DFT results

hexagonal Ru [P6₃/mmc, No. 194], Co_Ru at the (0001) I1 stacking fault | r²SCAN | net atomic charge of Co from Bader analysis, site nearest the fault plane: 0.21 e | nearest-neighbour distance of Co at the site closest to the fault plane: 2.648 angstrom | Bader charge of Co far from the fault: 0.19 e | d_NN(Co) far from the fault: 2.62 angstrom | relaxation volume far from the fault: -2.3 Å3
cubic WN [Pm3̄m, No. 221], Co(W) | r²SCAN | Bader charge on Co: 0.70 e | magnetic moment on the Co atom: 1.64 Bohr magnetons | defect relaxation volume: -3.1 Å3 | d_min(Co-N): 2.05 angstrom
hexagonal ZnO [P6₃mc, No. 186], Co_Zn at the (0001) I1 stacking fault, charge state 0 | r²SCAN | net atomic charge of Co from Bader analysis, site nearest the fault plane: 1.28 e | nearest-neighbour distance of Co at the site closest to the fault plane: 1.975 angstrom | Bader charge of Co far from the fault: 1.28 e | d_NN(Co) far from the fault: 1.974 angstrom | relaxation volume far from the fault: 0.0 Å3
clean CoSi₂(111) surface with Si–Co–Si trilayer termination, surface Co atom (bonded to 7 Si, and to Cl of the adsorbate; 0.5 Å below the adsorbate-free surface's top heavy atom) beside adsorbed atomic Cl, coverage 0.91 × 10¹⁴ cm⁻² | r2SCAN on r2SCAN+rVV10 geometries | ground-state Bader charge of Co: -0.75 e | Co Bader charge (core-hole state, incl. hole charge): -0.51 e